DFT results

r2SCAN run on hexagonal MoAs (P6̄m2) finished: volume per atom = 16.1 Å^3/atom
r2SCAN run on Zr2Nb2Mn3Fe3Si2 (P-6m2), (10-10) surface finished: surface energy γ = 2.33 J/m²
HSE06 run on Zn2Ta2NF11 (C2) finished: net spin moment = 0.00 μ_B/atom
r2SCAN run on rhombohedral GaAlSb₂ (112̄0) (R3m) finished: VBM depth below vacuum = 4.88 eV
r2SCAN run on Sc6V7C12 (R-3) finished: ΔHf = -0.53 eV/atom
the study of doping limits (r2SCAN, against HSE06's band edges) run on triclinic Zn₂PtO₄ (P1) finished: lowest Fermi level attainable by p-type doping, referenced to the VBM = 0.99 eV, depth of the n-type pinning level below the bottom of the conduction band = 1.07 eV, doping limit (lesser of n-type and p-type) = 0.99 eV
r2SCAN+U run on tetragonal YCo₂Al₃Si₂O₁₂ (I4₁/acd), neutral O vacancy defect, O-rich finished: formation energy E_f = 6.11 eV
r2SCAN run on layered LiCoO₂ (0001) (R3̄m), no spin finished: VBM depth below vacuum = 2.37 eV
r2SCAN run on hexagonal RhSn (101̄0) (P6/mmm) finished: vacuum work function = 4.25 eV
r2SCAN+U run on GeMo2O5 (C2/c), (001) surface finished: surface energy γ = 1.23 J/m²
r2SCAN run on NaSrPd4Si4 (Cmmm) finished: volume per atom = 17.8 Å^3/atom
r2SCAN run on cubic BaLa₃Al₄O₁₂ (Im3̄m) finished: volume per atom = 11.1 Å^3/atom